Simulation summary

Crystal & Symmetry & Method & V$_0$ (RPA) [Å3/atom] \\
\hline
MgLi$_2$F$_4$ & P4$_1$22 & the RPA on the volume (on PBEsol's orbitals) & 10.06 \\